DFT results

## trigonal Mg3Sb2, +1% biaxial strain parallel to (11-20), zero out-of-plane strain
PET-OMat-S (machine-learned potential) results
lowest optical phonon at the zone centre (negative if imaginary): 68.97 cm⁻¹

## NaIn2 (I4/mmm, No. 139)
PW91 results
lowest optical phonon at the zone centre (negative if imaginary): 58.02 cm⁻¹

## BiCuSeO (P4/nmm), at 7.5 GPa
DFT-LDA results
lowest optical phonon at the zone centre (negative if imaginary): 67.78 cm⁻¹

## TaNbSe5 (Amm2, No. 38)
PET-OMat-S (machine-learned potential) results
lowest optical phonon at the zone centre (negative if imaginary): -92.25 cm⁻¹

## Ba2PCl (R-3m, No. 166), uniaxially strained by +4.5% along [1-100]
DFT-LDA results
lowest optical phonon at the zone centre (negative if imaginary): 73.27 cm⁻¹

## ScInGaN3 (Imm2, No. 44)
DFT (PBEsol) results
lowest optical phonon at the zone centre (negative if imaginary): 113.9 cm⁻¹
mean electronic relative permittivity: 6.972
long-wavelength refractive index (mean over directions): 2.640

## ZnIn2Se4 (I-4), +1% biaxial strain in the (001) plane
PET-OMAD-S (machine-learned potential) results
lowest optical phonon at the zone centre (negative if imaginary): 66.75 cm⁻¹

## ThB12 (Fm-3m, No. 225)
DFT (r2SCAN) results
lowest optical phonon at the zone centre (negative if imaginary): 249.8 cm⁻¹